r2SCAN gives Ge5 Pt5 V4 in I-4, #82 a D_calc of 10.33 g/cm^3, a formation energy with respect to competing phases of 45 meV atom⁻¹ and an atomisation energy per atom of 5.19 eV/atom.
derived from G₀W₀@HSE06 predicts that Ba2 O1 Rb2 Te2 in I4/mmm, #139 has an E_g(G0W0) − E_g(HSE06) of 1.10 eV.
r2SCAN predicts that Fe2 Ni1 Sn3 in Cmmm, #65 has a net spin moment of 0.0 μ_B/atom.
r2SCAN predicts that the (21-31) surface of Co3Ni4Ge in R-3m has a specific surface energy of 2.1 J m-2.
HSEsol predicts that Mg1 N2 Sn1 in Pna2_1, #33 has an enthalpy of formation of -0.5 eV/atom.
r2SCAN predicts that In1 N6 W2 Y1 in Pmc2_1, #26 has a calculated direct band gap of 1.80 eV.
r2SCAN predicts that ordered Sc0.75Al0.25N in P3m1, #156 has an enthalpy of formation of -2.0 eV/atom.
r2SCAN gives Ge2 Mn3 Sn1 Ti3 in P-62m, #189 an energy of the lowest non-ferromagnetic order relative to the ferromagnetic state of 145 meV per magnetic atom.
r²SCAN+rVV10 gives Ni1 S3 Te1 V1 in P2/m, #10 a D_calc of 4.78 g/cm^3, a formation energy with respect to competing phases of 44 meV atom⁻¹, an atomisation energy per atom of 4.28 eV/atom and a N(E_F) of 0.17 per eV per atom.
r2SCAN gives Mn3Al2Si4 in Cmcm an enthalpy of formation of -0.3 eV/atom.
r²SCAN+rVV10 predicts that H4 Ir1 O4 Th3 in P4/mmm, #123 (remark: the magnetic order is undecided) has a maximum on-site magnetic moment of 0.15 μ_B, a saturation magnetic polarisation J_s of 0.03 T and a magnitude of the spin polarisation P at the Fermi energy of 39 %.
r2SCAN predicts that NaC2O2 in P21/c has a bulk modulus of 34 GPa.